Simulation summary

## 4H-SiC(0001), with one OH on each top Si atom, recoil ejection of C from the surface, kick along the outward normal to the C atom, which has 4 C-Si bonds to the surface and lies 2.67 Å below the highest atom, 0.98 nm² cell at 0 K
r2SCAN molecular dynamics results
remark: not checked against measurements
residual outward E_k of escaped C (est., E_recoil = 20.66 eV): 1.02 eV
residual outward E_k of escaped C (est., E_recoil = 24.05 eV): 5.55 eV